Calculated properties

With DFT (r2SCAN), we obtain for the (201) surface plane of Sc<sub>3</sub>TaN<sub>4</sub> (Cmmm) a vacuum work function of 2.1 eV.

Calculations on MgGa<sub>2</sub>GeN<sub>4</sub> (Pmn2<sub>1</sub>) (temperature: 300) with Boltzmann equation in the hybrid HSE06 yield a HSE06-BTE ⟨κ<sub>l</sub>⟩ at 300 K of 95.21 W/m-K, a phonon thermal conductivity κ<sub>ph</sub> in the direction where it is lowest, from the Boltzmann equation with HSE06 at 300 K of 90.59 W/m-K, a lattice thermal conductivity anisotropy ratio κ<sub>max</sub>/κ<sub>min</sub> at 300 K (BTE, HSE06) of 1.09, a mean relative phonon linewidth at 300 K (BTE, HSE06) of 0.43 % and an off-diagonal fraction κ<sub>OD</sub>/κ<sub>L</sub> at 300 K from phonon Boltzmann transport at the HSE06 level of 0.17 %.

Calculations on the (0001) surface plane of Y<sub>2</sub>Al<sub>2</sub>C<sub>3</sub> (R-3m) with DFT (r2SCAN) yield a surface energy per unit area of 1.6 J/m2.

Calculations on BaDyAgTe3 (Cmcm) with r2SCAN+rVV10 (remark: 4f moments left out) yield a magnetic moment per atom of 0.0 Bohr magnetons per atom.

With r2SCAN+rVV10, we obtain for Pt<sub>3</sub>Tl<sub>2</sub>Sb (P6/mmm) a formation energy of -0.1 eV atom⁻¹.

With r2SCAN+rVV10, we obtain for Bi<sub>8</sub>Te (Pnma) (wavelength: 633, thickness: 10) a CIE b* of 2, a C* of 2, a solar-weighted absorptance of a planar surface of 24 %, a visible light transmittance of a film 10 nm thick of 13 %, a width of the energy window where the principal components of Re ε differ in sign of 0.00 eV and a polarised reflectance contrast ΔR at 633 nm of 12 points.

With r2SCAN+U, we obtain for Y<sub>3</sub>Cu<sub>8</sub>MgO<sub>16</sub> (P1) a G-modulus of 69 GPa and an E of 180 GPa.

With r2SCAN+rVV10, we obtain for KAl<sub>2</sub>GeAs (P3m1) an incompressibility of 45 GPa.

Calculations on MgZn2O3 (P63mc) with DFT (r2SCAN) yield an incompressibility of 141 GPa.

Calculations on Be<sub>7</sub>O<sub>6</sub>S (R3) (temperature: 300) with Boltzmann equation in the hybrid HSE06 yield a HSE06-BTE ⟨κ<sub>l</sub>⟩ at 300 K of 65.52 W/m-K, a lowest principal lattice thermal conductivity κ<sub>lat</sub> at T = 300 K with the HSE06 hybrid functional of 63.4 W/m-K, a lattice thermal conductivity anisotropy ratio κ<sub>max</sub>/κ<sub>min</sub> at 300 K (BTE, HSE06) of 1.10, a mean relative phonon linewidth at 300 K (BTE, HSE06) of 0.35 % and an off-diagonal fraction κ<sub>OD</sub>/κ<sub>L</sub> at 300 K from phonon Boltzmann transport at the HSE06 level of 0.66 %.

Calculations on Hf<sub>31</sub>C<sub>16</sub>N<sub>16</sub> (R3m) (wavelength: 633, thickness: 10) with DFT (r2SCAN) yield a polarised reflectance contrast ΔR at 633 nm of 7 points and a CIELAB a* − b* of 0.0.

With DFT (r2SCAN), we obtain for Ti<sub>2</sub>NbB<sub>6</sub> (R-3m) a r2SCAN square-wire resistivity ρ (w = 8 nm, T = 300 K, any SOC correction included) of 17.7 μΩ cm, a Drude momentum relaxation time of electrons at 300 K in r2SCAN, with any spin-orbit coupling correction included of 22.5 fs, an electron-phonon resistivity at 77 K in the Ziman approximation of 0.21 μΩ cm, a plasma energy ħω_p calculated with r2SCAN, including any SOC shift of 6.14 eV, a d ln ρ<sub>e</sub>-ph/dT at T = 300 K (r2SCAN, SOC-corrected where applicable) of 0.521 % per K and a resistivity anisotropy ρ<sub>max</sub>/ρ<sub>min</sub> (r2SCAN, with any spin-orbit correction) of 1.05.